DFT results

Task: estimate the GAM result for Ba3PbMg2F12 in #38 (remark: doubtful: it includes the strain energy of another functional's geometry).
Answer: mixing energy relative to Ba2MgF6 and Pb2MgF6 in the I4/mmm structure -14.57 meV atom⁻¹